Simulation summary

Ga3NP2 (I-4m2), -0.75% (001) biaxial strain | PET-OMat-S (machine-learned potential) | energy relative to the unstrained cell 1.011 meV/atom | mean in-plane stress, positive in tension -1.221 GPa
tetragonal PbTiO3, ε_biax = +2% in the (001) plane, all other strains zero | SevenNet-l3i5+D3(BJ) (machine-learned potential) | energy relative to the unstrained cell 10.06 meV/atom | mean in-plane stress, positive in tension 5.910 GPa
ordered Si0.5Sn0.5 (P63mc), +2.25% (0001) biaxial strain | DFT-PBEsol | energy relative to the unstrained cell 11.16 meV/atom | mean in-plane stress, positive in tension 2.707 GPa
ZB InP, -1.5% (001) biaxial strain | GFN1-xTB (tight binding) | energy relative to the unstrained cell 2.959 meV/atom | mean in-plane stress, positive in tension -1.205 GPa
alpha-GeTe (R3m), ε_biax = +1.6% in the (0001) plane, all other strains zero | DFT-PBEsol | energy relative to the unstrained cell 5.004 meV/atom | mean in-plane stress, positive in tension 1.875 GPa
TiAl3-type TaGa3, ε_biax = +2.4% in the (001) plane, all other strains zero | PET-MAD-S 1.6 (machine-learned potential) | energy relative to the unstrained cell 16.10 meV/atom | mean in-plane stress, positive in tension 6.504 GPa
HfPtSi (F-43m), +1.5% biaxial strain in the (111) plane | vdW-DF-cx | energy relative to the unstrained cell 8.137 meV/atom | mean in-plane stress, positive in tension 4.620 GPa
ordered In0.5Al0.5P (P-4m2), +0.8% (100) biaxial strain | PET-OMat-S (machine-learned potential) | energy relative to the unstrained cell 1.334 meV/atom | mean in-plane stress, positive in tension 1.131 GPa